{"compound": "gaseous GaCl2(Me-amd)", "system": "name: dichloro(N,N'-dimethylacetamidinato)gallium", "method": "ωB97M-V//ωB97X-D3(BJ)", "Ga 4s AO contribution to the excess-electron MO (rearranged anion) [%]": 33, "Ga 4p AO contribution to the excess-electron MO (rearranged anion) [%]": 25, "Cl 3p AO contribution to the excess-electron MO (rearranged anion) [%]": 21, "N 2p AO contribution to the excess-electron MO (rearranged anion) [%]": 8, "portion of the attached electron's MO in the rearranged anion not spanned by the occupied free-atom shells [%]": 7, "r_rms of the excess-electron orbital (rearranged anion) [Å]": 2.1}